Simulation summary

Within r²SCAN+rVV10, a (10-10)-oriented surface of Al₃CrLa₂ (space group #194) (t_film = 14.8 Å) is found to have a calculated band gap of 0.00 eV.

Within DFT-r2SCAN, a (100)-oriented surface of Zn₅MgO₆ (space group #12) (t_film = 12.8 Å) is found to have an electron affinity χ of 3.57 eV.

Within PET-OMat-S (machine-learned potential), Pd₄Ge₄Se₃S (space group #1) is found to have an aggregate shear-wave velocity V_S of 2.425 km/s and an elastic-constant Debye temperature T_D of 303.7 K.

Within SG4, In substituting for Al (site 1 of 2) in W3Mo3Al2 (space group Pmm2) (1 in 8) is found to have an electronic DOS in a window of about ±0.4 eV centered on the Fermi energy of 0.425 states/eV per atom.

A film, in (110) orientation, of Al₂MnCr (ca. 10 Å thick, outermost aluminum exchanged for cadmium) was studied in DFT-HSE06, where its workfunction equals 4.48 eV.

A substitutional Sr impurity at the Ba site (Sr_Ba) (site 1 of 2) in InHf₂Ba₃O₉ (space group #164) (1-in-6 replacement) was studied in r²SCAN+D3(BJ)-ATM, where its electronic DOS in a window of about ±0.4 eV centered on the Fermi energy equals 0.732 states/eV per atom.

Within mBEEF, PoGa₂Se₄ (space group #87) is found to have an atomic volume of 28.8 Å³/atom.

Within DFT-PBEsol, a neutral vacancy on the Ba sublattice (V_Ba) (4-fold site) in AgBa₂ (space group #157) (supercell size: 27 atoms, chemical potential limit: Ba-rich) is found to have an E_f of 0.60 eV.